rev-vdW-DF2 run on rhombohedral TeSO6 (R-3, #148), Nb_Te, substituted fraction x = 1/4 finished: net μ_spin per cell = 0.992 μ_B, largest on-site spin moment = 0.056 μ_B
r2SCAN run on ZrCoBi (F-43m), Fe substituting for Co, 25% Fe finished: net μ_spin per cell = 1 μ_B, largest on-site spin moment = 1.811 μ_B
vdW-DF-C09 run on half-Heusler ScAuSn, (110) facet, 4.5 Å thick finished: ionisation energy = 4.0 eV
GFN1-xTB (tight binding) run on orthorhombic ordered Sn0.125Ge0.875 (Pmm2, #25), As_Sn, substituted fraction x = 1/4 finished: mean density of states in a window of roughly ±0.4 eV centred on EF = 0.150 states/eV per atom
PBE run on Si2AsP3O14 (P1) finished: volume per atom = 10 Å^3/atom
PBE run on MgCuAl2, slab model of the (001) surface, thickness ≈ 14 Å, Ge substituted for the outermost Al finished: mean density of states in a window of roughly ±0.2 eV centred on EF = 0.302 states/eV per atom
r2SCAN run on WO3 (Pm-3m), N substituting for O, 4.17% N finished: cell length a = 3.815 Å, mean dopant–neighbour distance over the 2 closest atoms = 1.928 Å, relative change in volume per atom = 0.597 %
r2SCAN run on monoclinic TiWGa6 (C2/m, #12) finished: mean density of states in a window of roughly ±0.2 eV centred on EF = 0.219 states/eV per atom